DFT results

r²SCAN+rVV10 predicts that HfZrCl8 (space group I-4m2, tetragonal) has an average volume per atom of 22.3 Å^3/atom.

DFT-r2SCAN predicts that SrCaVMoO6 (space group P42, tetragonal) has a site magnetic moment (max.) of 1.41 μB, a μ_0M_s of 0.00 T and an energy gain of the FM state over the most stable alternative spin configuration of -139 meV per magnetic atom.

r²SCAN+rVV10 gives Y3Sb2Te (space group Immm, orthorhombic) a bulk elastic modulus of 67 GPa.

r²SCAN+U predicts that Fe2Pt2O7 (space group P21/c, monoclinic) has a formation enthalpy of -1.15 eV atom⁻¹.